DFT results

With MGGAC, we obtain for C10H8N2S2 in P21/c, No. 14 (under an applied pressure of 6 GPa) a hole conductivity effective mass (directional harmonic mean) of 1.177 m0.
With r2SCAN+SOC, we obtain for Na2ThSb2 in P-3m1 (remark: doubtful) a hole conductivity effective mass (directional harmonic mean) of 0.389 m0.